Simulation summary

Co3Ni(100) slab (Pmmn), 4.0 Å film; mBEEF; magnetic moment: 1.55 μB per atom